Simulation summary

At the r2SCAN+D3(BJ) level, InGeS3 [C2/m] shows a calculated minimum direct energy gap of 1.233 eV.

According to TASK, BTe [Fmm2] has a calculated minimum direct energy gap of 3.012 eV.